Task: estimate the DFT (PBEsol) result for diffusion of the pair of substitutional Cu and a vacancy on Al sites along the Σ5 (310)[001] symmetric tilt grain boundary in CsCl-type RhAl (remark: not checked against measurements).
Answer: migration barrier (along [001]) 1.33 eV, migration barrier (along [1-30]) 4.62 eV, migration barrier in the easiest direction minus the bulk's -1.18 eV and migration barrier in the easiest direction minus the bulk's, plus the segregation energy -1.55 eV

Task: estimate the DFT (r2SCAN) result for the complex formed by an interstitial H atom and an Y-for-Ca substitution in fluorite CaF₂ (charge 0, C4v symmetry, local vibrational mode: the 2nd highest of 3, 2-fold degenerate).
Answer: share of the mode's kinetic energy (on the defect's H) 0.95

Q: What does PBEsol on r2SCAN geometries give for Rh solute in ZrC [Fm3̄m] (rich limits from the elemental reference phases or the onset of spontaneous vacancy formation, neglecting secondary compound phases) (remark: the same calculation in r2SCAN missed its lab check; this route is in doubt)?
A: The equilibrium activation energy of diffusion by Zr vacancies, from its most stable site (Zr-rich) is 10.85 eV and the equilibrium activation energy of diffusion by Zr vacancies, from its most stable site (C-rich) is 9.74 eV.

Task: estimate the ωB97M-V//ωB97X-D3(BJ) result for the gas-phase dissociative electron attachment e⁻ + CrCp(CO)(NO) → Cr(CO)(NO)⁻ + Cp (remark: not checked against measurements; spin-contaminated; a ground state's spin is unsure).
Answer: thermochemical threshold energy at 0 K 2.69 eV